DFT results

compound; space group; system; theory; remark; electron affinity [eV]
CuMg2InSe4; Cm; (110) surface, ending in Se over Mg, Se and In, from the bulk band edges; HSE06; -; 4.04
spodumene (LiAlSi2O6); -; (110) surface, O-terminated, with AlO beneath, from the bulk band edges; r2SCAN; -; 1.85
Sm2SCl4; No. 15; (110) surface, Cl-terminated, with SmCl2 beneath, from the bulk band edges; HSE06; 4f levels left out; 2.50
BiSb3Te6; No. 160; (0001) surface, Te-terminated, with Sb, Te, Sb, Te, Te and Sb beneath, from the bulk band edges; HSE06; -; 4.29
CoC4N2H4Cl2; No. 65; (021) surface, terminated by 2 H, with C2Cl beneath, from the bulk band edges; r²SCAN+rVV10; -; 4.50
ZnScRhO4; No. 74; (110) surface, terminated by half a layer of Zn, with 2 O beneath, from the bulk band edges; r2SCAN; -; 3.30
Rb3BP2; No. 15; (001) surface, Rb-terminated, with P beneath, from the bulk band edges; HSE06; -; 0.11
Bi3ScSe6; P21/m; (001) surface, ending in Se over Se, Bi and Bi, from the bulk band edges; r²SCAN+rVV10; -; 4.83
W11MoO36; No. 47; (001) surface, terminated by half a layer of O, with MoO beneath, from the bulk band edges; HSE06; -; 7.27
lanthanum lutetium oxide; No. 62; (010) surface, terminated by half a layer of LaO, with O beneath, from the bulk band edges; r2SCAN; -; -0.69
Ba4PdTaO8; No. 65; (010) surface, terminated by 2 O, with 2 Ba beneath, from the bulk band edges; r2SCAN; -; 1.61
BaAgScTe3; No. 11; (100) surface, Ag-terminated, with Te beneath, from the bulk band edges; HSE06; -; 3.68
calcium strontium orthosilicate; No. 11; (10-1) surface, Ca-terminated, with O beneath, from the bulk band edges; HSE06; -; -1.19
Si2Se3S; No. 8; (100) surface, terminated by 2 Se, with 2 Si beneath, from the bulk band edges; r²SCAN+rVV10; -; 3.57
Na4SnO4; P-1; (2-21) surface, ending in NaO (out of Na4SnO4) over Na3SnO3 (out of Na4SnO4) and Na4SnO4, from the bulk band edges; r2SCAN; -; 2.29
AuRuF6; No. 148; (11-20) surface, F-terminated, with F, F and AuRu beneath, from the bulk band edges; r2SCAN; -; 7.61
GaCrSnO6; P42nm; (100) surface, ending in 3 O over GaCrSn, from the bulk band edges; r2SCAN; -; 6.89
SrZrN2; No. 166; (10-17) surface, terminated by half a layer of Sr, with N beneath, from the bulk band edges; HSE06; -; 1.53
Zn4B6O12Se; No. 217; (110) surface, terminated by half a layer of B, with 2 O beneath, from the bulk band edges; r2SCAN; -; 2.67
Mg3CdTe4; P-43m; (110) surface, ending in MgCdTe2 over Mg2Te2, from the bulk band edges; HSE06; -; 3.54
AgCuCdGeSe4; No. 82; (103) surface, Ag-terminated, with Se beneath, from the bulk band edges; HSE06; -; 4.82
Gd2TiO5; No. 62; (001) surface, O-terminated, with Gd beneath, from the bulk band edges; HSE06; -; 1.22
Dy3GaS6; Cmc21; (110) surface, ending in S over Dy, from the bulk band edges; r2SCAN; 4f levels left out; 3.50
Mg2SnGeP4; No. 82; (110) surface, P-terminated, with MgSn beneath, from the bulk band edges; HSE06; -; 3.49
SrCa3Te4; No. 65; (221) surface, Ca2Te2-terminated, with SrCaTe2 beneath, from the bulk band edges; HSE06; -; 2.68
Tb4N2Se3; No. 12; (31-2) surface, N-terminated, with Tb4Se3 beneath, from the bulk band edges; r2SCAN; 4f levels left out; 3.03
Sr3Pt2O6; No. 15; (111) surface, Sr-terminated, with Sr and 2 O beneath, from the bulk band edges; HSE06; -; 0.12
Cd4Te3S; No. 25; (100) surface, Cd2TeS-terminated, with Cd2Te2 beneath, from the bulk band edges; r²SCAN+rVV10; -; 4.51
Aurivillius-phase Bi2W2O9; No. 60; (100) surface, terminated by half a layer of O, with O and W beneath, from the bulk band edges; r2SCAN; -; 5.46
CdIn4P4Se; No. 160; (01-120) surface, CdIn4P4Se-terminated, with CdIn4P4Se beneath, from the bulk band edges; HSE06; -; 4.32
FeAlF5; No. 71; (011) surface, F-terminated, with AlF beneath, from the bulk band edges; HSE06; -; 5.50
Ba2Mn2OSe2F2; No. 139; (001) surface, terminated by half a layer of Se, with Mn2O beneath, from the bulk band edges; HSE06; -; 3.60